Computed values

trigonal Sc$_5$AlN$_6$ (P31m) / HSE06 / calculated VBM–CBM gap: 1.83 eV